Simulation summary

formula	space group	system	method	remark	result
IrGe	-	(001) film, about 9 Å thick, with Si for the outermost Ge	PBEsol	-	workfunction 4.79 eV
As<sub>2</sub>I<sub>3</sub>P<sub>3</sub>Sb<sub>2</sub>	-	2D slab	PBEsol	doubtful: it includes the strain energy of another functional's geometry	enthalpy of mixing from the two-dimensional end members As<sub>4</sub>P<sub>3</sub>I<sub>3</sub> and Sb<sub>4</sub>P<sub>3</sub>I<sub>3</sub> of the same structure type -7.612 meV per atom
GeMoSi	I4mm	-	PBE	-	lattice parameter a 3.278 Å; c-axis lattice parameter 8.087 Å
Si<sub>7</sub>Sn<sub>9</sub>	Cm	-	LDA	-	theoretical HOMO-LUMO gap 0.000 eV